1. lithium copper hafnium bromide LiCuHfBr6 (No. 146), +2.25% shear strain between [1-100] and [0001]: r2SCAN+D3(BJ) computed min. direct gap 2.263 eV